BN (F-43m), Cu on B's site, charge +1, spin 3/2, about Td symmetry; PBEsol on HSE06 geometries; combined contribution of all boron atoms to the net spin magnetisation 0.11 electrons; combined contribution of all copper atoms to the net spin magnetisation 0.78 electrons; combined contribution of all nitrogen atoms to the net spin magnetisation 2.11 electrons